DFT results

| Formula | Symmetry | Functional | Remark | Energy of mixing ΔE_mix (reference states: KBiSSe and KSbSSe, both in space group Cm) [meV/atom] |
|---|---|---|---|---|
| K2BiSbS2Se2 | Cm | r²SCAN0 | doubtful: it includes the strain energy of another functional's geometry | 3.271 |